[r2SCAN+rVV10] ordered Hg0.2Cd0.8Se in P3m1: mean Bader charge (Hg) = 0.44 e, mean Bader charge (Cd) = 0.82 e, mean Bader charge (Se) = -0.74 e
[DFT-r2SCAN] Ti6Rh5Cu in Immm: mean Bader charge (Ti) = 1.40 e, mean Bader charge (Rh) = -1.52 e, mean Bader charge (Cu) = -0.78 e
[DFT-r2SCAN] Rh2FeCr in Pmmm: mean Bader charge (Cr) = 0.88 e, mean Bader charge (Fe) = 0.55 e, mean Bader charge (Rh) = -0.71 e
[DFT-r2SCAN] Cu4ScY3 in P4/mmm: mean Bader charge (Y) = 1.49 e, mean Bader charge (Sc) = 1.49 e, mean Bader charge (Cu) = -1.49 e
[DFT-r2SCAN] Co2VB4 in Immm: mean Bader charge (V) = 1.35 e, mean Bader charge (Co) = 0.24 e, mean Bader charge (B) = -0.46 e
[DFT-r2SCAN] BiCaO3 in C2/c: mean Bader charge (Ca) = 1.61 e, mean Bader charge (Bi) = 2.25 e, mean Bader charge (O) = -1.29 e
[DFT-r2SCAN] Y2RhIrB2N2 in P-4m2: mean Bader charge (Y) = 1.97 e, mean Bader charge (Rh) = -0.49 e, mean Bader charge (Ir) = -0.84 e, mean Bader charge (B) = 0.79 e, mean Bader charge (N) = -2.10 e
[DFT-r2SCAN] Pt6Rh5Nb in Immm: mean Bader charge (Nb) = 1.68 e, mean Bader charge (Rh) = 0.08 e, mean Bader charge (Pt) = -0.35 e
[DFT-r2SCAN] La3ZnGa in Cmcm: mean Bader charge (La) = 0.85 e, mean Bader charge (Zn) = -1.08 e, mean Bader charge (Ga) = -1.46 e
[DFT-r2SCAN] NiTaP2 in Pnma: mean Bader charge (Ta) = 1.51 e, mean Bader charge (Ni) = 0.11 e, mean Bader charge (P) = -0.81 e
[r2SCAN+rVV10] BiTmRb2S4 in P2/m: mean Bader charge (Rb) = 0.80 e, mean Bader charge (Tm) = 1.99 e, mean Bader charge (Bi) = 1.39 e, mean Bader charge (S) = -1.24 e
[DFT-r2SCAN] Ni4Sn3Sb9 in Cm: mean Bader charge (Ni) = -0.35 e, mean Bader charge (Sn) = 0.25 e, mean Bader charge (Sb) = 0.07 e
[DFT-r2SCAN] CrTlS2 in P21/m: mean Bader charge (Tl) = 0.55 e, mean Bader charge (Cr) = 1.41 e, mean Bader charge (S) = -0.98 e
[DFT-r2SCAN] AlCuV2 in I4/mmm: mean Bader charge (V) = 0.47 e, mean Bader charge (Cu) = -1.44 e, mean Bader charge (Al) = 0.49 e
[DFT-r2SCAN] ZnLa2 in Pnma: mean Bader charge (La) = 0.79 e, mean Bader charge (Zn) = -1.58 e
[DFT-r2SCAN] Zn2Cr in C2/m: mean Bader charge (Cr) = 0.45 e, mean Bader charge (Zn) = -0.22 e
[r2SCAN+rVV10] SnPaRb2Se4 in P2/m: mean Bader charge (Rb) = 0.79 e, mean Bader charge (Pa) = 2.08 e, mean Bader charge (Sn) = 0.97 e, mean Bader charge (Se) = -1.15 e
[DFT-r2SCAN] La10Ge4N3 in I4/mmm: mean Bader charge (La) = 1.35 e, mean Bader charge (Ge) = -1.99 e, mean Bader charge (N) = -1.84 e
[DFT-r2SCAN] In6RhGe2 in P-62m: mean Bader charge (Rh) = -1.02 e, mean Bader charge (In) = 0.39 e, mean Bader charge (Ge) = -0.65 e
[DFT-r2SCAN] Ga2CuCoLa in P4/nmm: mean Bader charge (La) = 1.51 e, mean Bader charge (Co) = -0.54 e, mean Bader charge (Cu) = -0.44 e, mean Bader charge (Ga) = -0.26 e
[DFT-r2SCAN] Zn2CuIr in P4/mmm: mean Bader charge (Ir) = -0.87 e, mean Bader charge (Cu) = 0.05 e, mean Bader charge (Zn) = 0.41 e
[DFT-r2SCAN] Cu7Rh3La2 in P2/m: mean Bader charge (La) = 1.56 e, mean Bader charge (Rh) = -0.70 e, mean Bader charge (Cu) = -0.15 e
[r2SCAN+rVV10] CrSb2Se4 in C2/m: mean Bader charge (Cr) = 1.13 e, mean Bader charge (Sb) = 0.99 e, mean Bader charge (Se) = -0.78 e
[DFT-r2SCAN] InZnMg2Sr in I4mm: mean Bader charge (Sr) = 1.35 e, mean Bader charge (Mg) = 1.25 e, mean Bader charge (Zn) = -1.90 e, mean Bader charge (In) = -1.96 e
[DFT-r2SCAN] Al2CuRh4Ni in P4/mmm: mean Bader charge (Ni) = 0.28 e, mean Bader charge (Rh) = -1.12 e, mean Bader charge (Cu) = 0.18 e, mean Bader charge (Al) = 2.01 e
[r2SCAN+rVV10] CePbNa2Br8 in P2/m: mean Bader charge (Na) = 0.88 e, mean Bader charge (Pb) = 1.23 e, mean Bader charge (Ce) = 2.06 e, mean Bader charge (Br) = -0.63 e
[DFT-r2SCAN] AlZn2Mg2 in P4/mbm: mean Bader charge (Mg) = 1.53 e, mean Bader charge (Zn) = -1.64 e, mean Bader charge (Al) = 0.21 e
[DFT-r2SCAN] Cd3Cu2P10 in R3m: mean Bader charge (Cu) = 0.28 e, mean Bader charge (Cd) = 0.45 e, mean Bader charge (P) = -0.19 e
[r2SCAN+rVV10] MgCd4S5 in R3m: mean Bader charge (Mg) = 1.68 e, mean Bader charge (Cd) = 0.93 e, mean Bader charge (S) = -1.08 e
[r2SCAN+U] Li8Mn2Pd2O11 in P1: mean Bader charge (Li) = 0.90 e, mean Bader charge (Mn) = 1.91 e, mean Bader charge (Pd) = 1.12 e, mean Bader charge (O) = -1.21 e
[DFT-r2SCAN] InTiHf3 in Cmcm: mean Bader charge (Hf) = 0.21 e, mean Bader charge (Ti) = 0.53 e, mean Bader charge (In) = -1.17 e
[DFT-r2SCAN] Pt3RhSb4 in P2/m: mean Bader charge (Rh) = -0.44 e, mean Bader charge (Pt) = -0.72 e, mean Bader charge (Sb) = 0.65 e